{"formula": "BeMg2P4Zn3", "sg": "P-3m1", "xc": "r²SCAN", "formation energy from the elements [eV atom⁻¹]": -0.5}
{"formula": "AlCuTe2", "sg": "Pmc21", "xc": "DD-RSH-CAM with spin-orbit coupling", "calculated DD-RSH-CAM minimum direct gap minus fundamental gap [eV]": 0.00}
{"formula": "Li3Cu3Zn2Al6S14", "sg": "C222", "xc": "HSE06", "V/N [A^3/atom]": 19}
{"formula": "Ta18W12TlIn5", "sg": "Pmm2", "xc": "r²SCAN", "surface energy weighted by Wulff facet area fractions [J m⁻²]": 0.60, "area fraction of the dominant facet family in the Wulff shape [%]": 83, "ECS flatness": 9.02, "elongation of the Wulff shape": 1.08, "sphericity of the equilibrium crystal shape": 0.45}
{"formula": "Cr2MoO6", "sg": "P42/mnm", "case": "face: (1 0 0)", "xc": "r2SCAN+U", "overpotential for the oxygen evolution reaction (OER) [V]": 0.46, "reaction free energy of the OH* → O* step [eV]": 1.63, "OH adsorption free energy [eV]": 0.20}
{"formula": "O6PdV2", "sg": "P-1", "xc": "r2SCAN+U+rVV10", "modulus of rigidity (G) [GPa]": 18, "Young's modulus of elasticity [GPa]": 45}
{"formula": "MnRu3 (0001) surface", "sg": "P63/mmc", "case": "slab: large", "xc": "RPBE", "RPBE adsorption energy of CO [eV]": -1.66}
{"formula": "Mg2N2Zr", "sg": "P-3m1", "xc": "r2SCAN+rVV10", "net magnetization [μB per atom]": 0.0}
{"formula": "La2NiO4", "sg": "Cmce", "xc": "r2SCAN+U", "bulk modulus [GPa]": 141}
{"formula": "Mg2N7O2Ti7", "sg": "I4/mmm", "xc": "a learned potential, on a structure that the potential relaxed and DFT didn't", "mean atomic volume of the structure optimised with a machine-learned potential and not with DFT [A^3/atom]": 9.39, "MLIP formation energy (MLIP-relaxed structure, no DFT relaxation) [eV atom⁻¹]": -2.052, "ML-potential decomposition energy (negative if stable, structure relaxed by the potential and not by DFT) [meV per atom]": 39}
{"formula": "CuGa3Nd2", "sg": "Imm2", "xc": "r²SCAN", "V/N [A^3/atom]": 22}
{"formula": "As23GdSe24Te12", "sg": "Cm", "xc": "r2SCAN+D3", "modulus of rigidity (G) [GPa]": 19, "Young's modulus of elasticity [GPa]": 46}
{"formula": "Hf13Li5N16", "sg": "P2/m", "xc": "r²SCAN", "formation energy ΔE_cp relative to the most competing phases [meV per atom]": 39, "cohesive energy of the solid [eV atom⁻¹]": 6.63, "DOS at E_F [per eV per atom]": 0.20}
{"formula": "Ac4I4O3", "sg": "Pmm2", "xc": "HSE06", "calculated energy band gap [eV]": 0.9}
{"formula": "Fe3Ni", "sg": "Cmmm", "case": "(113) surface", "xc": "r²SCAN", "surface energy per unit area [J m⁻²]": 2.5}
{"formula": "Ca3O6W (001) surface", "sg": "P21/c", "xc": "band alignment (HSE06, as a correction to r2SCAN)", "remark": "from the mean of two faces 0.9 eV apart; about 1.6 eV more on a face of like energy", "HSE06 conduction band offset relative to GaN [eV]": 1.43}
{"formula": "Y2MoO5", "sg": "C2/m", "xc": "r²SCAN", "calculated density [g/cm^3]": 5.55, "formation energy ΔE_cp relative to the most competing phases [meV per atom]": 23, "cohesive energy of the solid [eV atom⁻¹]": 6.74}
{"formula": "PdRhTe2 (01-11) surface", "sg": "P-3m1", "xc": "r²SCAN", "surface energy per unit area [J m⁻²]": 0.5}
{"formula": "B3Ir2Mo2Re", "sg": "P3m1", "xc": "r²SCAN", "calculated density [g/cm^3]": 13.83, "formation energy ΔE_cp relative to the most competing phases [meV per atom]": 354, "cohesive energy of the solid [eV atom⁻¹]": 6.54, "DOS at E_F [per eV per atom]": 0.67}
{"formula": "maricite-type AgMnO4V", "xc": "r2SCAN+U+rVV10", "calculated density [g/cm^3]": 5.34, "formation energy ΔE_cp relative to the most competing phases [meV per atom]": 17}
{"formula": "Al3Li2Mn2", "sg": "I4/mmm", "xc": "r²SCAN", "V/N [A^3/atom]": 15}
{"formula": "CsMoS2Se2Ta", "sg": "Pmm2", "case": "neutral sulfur vacancy", "xc": "r2SCAN+rVV10", "M_tot(with vacancy) − M_tot(pristine) [μ_B]": 0.00}
{"formula": "AlBr", "sg": "F-43m", "xc": "r²SCAN", "formation energy from the elements [eV atom⁻¹]": 0.1}
{"formula": "O7Pr2Sc2Sr", "sg": "P21", "xc": "r2SCAN+rVV10", "formation energy from the elements [eV atom⁻¹]": -3.7}
{"formula": "Cr2GeO6", "sg": "Cmmm", "xc": "r²SCAN", "modulus of rigidity (G) [GPa]": 132, "Young's modulus of elasticity [GPa]": 337}
{"formula": "AlBr7Se", "sg": "Pc", "xc": "evGW0", "calculated energy band gap [eV]": 4.4}
{"formula": "Pd16B3", "sg": "C2/c", "xc": "r²SCAN", "calculated density [g/cm^3]": 10.91, "formation energy ΔE_cp relative to the most competing phases [meV per atom]": 0, "cohesive energy of the solid [eV atom⁻¹]": 4.65, "DOS at E_F [per eV per atom]": 0.33}
{"formula": "Au2Cd3Hg2Rh2 (010) surface", "sg": "Cmmm", "xc": "RPBE", "remark": "relaxed again to a volume 11% larger than its try's", "RPBE adsorption energy of O [eV]": 2.65, "RPBE adsorption energy of OOH [eV]": 4.12, "DFT-RPBE adsorption energy of atomic oxygen minus that of OOH [eV]": -1.47}
{"formula": "Cs2Cu10Na10Pt13", "sg": "C2/m", "xc": "r²SCAN", "calculated density [g/cm^3]": 9.17, "formation energy ΔE_cp relative to the most competing phases [meV per atom]": 25, "cohesive energy of the solid [eV atom⁻¹]": 3.82, "DOS at E_F [per eV per atom]": 0.26}
{"formula": "CTeZr2", "sg": "P63/mmc", "xc": "r²SCAN", "calculated density [g/cm^3]": 7.33, "formation energy ΔE_cp relative to the most competing phases [meV per atom]": -29, "cohesive energy of the solid [eV atom⁻¹]": 6.37, "DOS at E_F [per eV per atom]": 0.21}
{"formula": "Ga2MgPt (001) surface", "sg": "Cmcm", "xc": "r²SCAN", "E_vac − E_F [eV]": 4.2}
{"formula": "NiP6Ru", "sg": "C2/m", "xc": "r²SCAN", "modulus of rigidity (G) [GPa]": 104, "Young's modulus of elasticity [GPa]": 253}